Simulation summary

optB88-vdW//rev-vdW-DF2 gives the decomposition of surface-bound PtF2 to surface-bound PtF and fluorine adatom on Pt(111) (remark: this method puts whole depositions too far uphill) a reaction energy (each species adsorbed separately) of 0.04 eV.
r2SCAN+rVV10//rev-vdW-DF2 predicts that SiHCl* dissociation to SiH* and Cl* on C54-phase TiSi2(131) with mixed Si/Ti termination (indexed with a < b < c) (remark: not checked against measurements) has a reaction energy (each species adsorbed separately) of -0.56 eV.
RPBE//rev-vdW-DF2 predicts that the reaction CHCHCCO* → CHCHC* + CO* on Rh(100) (remark: not checked against measurements) has a reaction energy (each species adsorbed separately) of -0.62 eV.
r2SCAN+rVV10//rev-vdW-DF2 gives the reaction Mo(N(CH3)2)4* + H* → Mo(N(CH3)2)3* + HN(CH3)2* on Mo/Si-terminated tetragonal MoSi2(110) (remark: this method puts whole depositions too far uphill) a reaction energy (each species adsorbed separately) of -0.86 eV.
r2SCAN+rVV10 gives the reaction Nb-O + NH3 → Nb-NH2 + H-O of one molecule with one Nb-O bond in amorphous Nb2O5 (at one 1.84 Å bond picked for a low transition state, with the attacked Nb bonded to 5 O, and the leaving O to 2 Nb at an angle of 132° to the bond) (remark: this method missed its lab check on reaction energies; a learned potential made the glass; other bonds change too; the search is unsure in glasses with a metal) a reaction energy (from the free gas and the empty glass, negative if favourable) of -1.24 eV.
PBE0-D3(BJ) on r2SCAN+rVV10 geometries gives the reaction Sn-O + HF → Sn-F + H-O of one molecule with one Sn-O bond in a-ZnSnO3 (for one 2 Å Sn–O bond chosen for a low-energy transition state, attacked Sn bonded to 5 O, leaving O bonded to 2 Sn and 1 Zn at 126° and 132° to that bond) (remark: the same calculation in r2SCAN+rVV10 missed its lab check on reaction energies; a learned potential made the glass; the search is unsure in glasses with a metal; the molecule falls apart with no barrier; the attacked bond doesn't fully break) a reaction energy (from the free gas and the empty glass, negative if favourable) of -0.04 eV.
rev-vdW-DF2//r2SCAN+rVV10 predicts that the etch step (*Ge)(*GeF)(*Si)SiF + H(g) → (*Ge)(*GeF)SiHF + *Si• (H• breaking the Si-Si back bond) on (100)-oriented Si0.5Ge0.5 with a 2×1 surface whose dimer atoms each carry one F (at a site with one Si that starts bonded to F at 1.59, Si at 2.35, Ge at 2.39 and Ge at 2.47 Å, whose 2.35 Å bond breaks, 1.22 nm² cell) (remark: not checked against measurements; one random arrangement of the alloy) has a reaction energy (from the separated reactants to the product) of -1.24 eV and a reaction energy (from the separated reactants to the product, at the best site found) of -1.33 eV.
ωB97M-V//r2SCAN+rVV10 gives the reaction O-AlMeCl* + O3 → O-AlCl(OOOMe)* (oxidant's insertion; following O-H* + AlMe2Cl → O-AlMeCl* + CH4; the grafted Al is bonded to one O and two OH of the surface) on hydroxylated α-Al2O3(0001), with 15.3 bridging OH per nm² (1.37 nm² cell) (remark: not checked against measurements) a reaction energy (from the separated reactants to the product) of -3.85 eV and a reaction energy (from the separated reactants to the product, at the best site found) of -3.96 eV.